When a (100) slab of monoclinic Na₂BiNbO₆ in P2₁/c is calculated with r²SCAN, the specific surface energy is 0.89 J m-2.
We ran r2SCAN+D4 on a (100) slab of orthorhombic ordered W₀.₅Mo₀.₅S₂ in Pmma and found that its specific surface energy is 0.17 J m-2.
We ran r²SCAN on the (112) surface of beta-Sn in I41/amd (remark: perhaps lowered by a distortion) and found that its specific surface energy is 0.46 J m-2. Experiment gives Sn (I41/amd) a mean surface energy of 0.685 J/m² (at the melting point).
When a (101̄) slab of monoclinic Si₁₁As₄ in C2/m is calculated with r²SCAN, the specific surface energy is 0.99 J m-2.
When the (11-20) surface of GdNb3O6 in P6322 is calculated with r²SCAN, the specific surface energy is 1.78 J m-2.
We ran r²SCAN on a (100) slab of monoclinic ordered NaGa₀.₅Al₀.₅Sn₂ in P2₁ and found that its specific surface energy is 0.63 J m-2.
When a (310) slab of cubic HfZr₂N₄ in Fd3̄m is calculated with r²SCAN, the specific surface energy is 1.97 J m-2.
When a (001) slab of tetragonal Ba₂TaO₄ in I4/mmm is calculated with r²SCAN, the specific surface energy is 0.39 J m-2.
We ran r²SCAN on a (101) slab of tetragonal MgAuGa in P4/nmm (remark: perhaps lowered by a distortion) and found that its specific surface energy is 0.72 J m-2.
We ran GGA-PBEsol on the (100) surface of HgZn10Tl in I41/amd and found that its specific surface energy is 0.75 J m-2.
We ran r²SCAN on a (111) slab of monoclinic SrBiGaTiO₆ in Pm and found that its specific surface energy is 0.97 J m-2.
When a (001) slab of tetragonal Ca₃YO₄ in I4/mmm is calculated with GGA-PBEsol, the specific surface energy is 0.73 J m-2.